First-principles data

- Fr2Cs2CuBr3 in Cmmm: r2SCAN+D3(BJ) volume 49 Å³ per atom
- Pt5GaP in P4/mmm: WC volume 15 Å³ per atom